Crystal & Symmetry & Theory & Result \\
\hline
Sr6PdAu5 & Cmmm & DFT-r2SCAN & atomic volume 27 Å³ per atom \\
CsBrF2 & Pnma & DFT-r2SCAN & calculated minimum direct band gap 3.93 eV \\